DFT results

| Formula | Symmetry | Functional | Average volume per atom [Å³/atom] |
|---|---|---|---|
| Li2Si | R-3m | r²SCAN | 16.8 |